At the G0W0+BSE level, Li3WO3F3 in R3 shows an EB of the lowest-lying direct exciton of 2.976 eV, a first bright exciton energy EX of 5.939 eV and a n at 589 nm including e–h interaction of 1.711.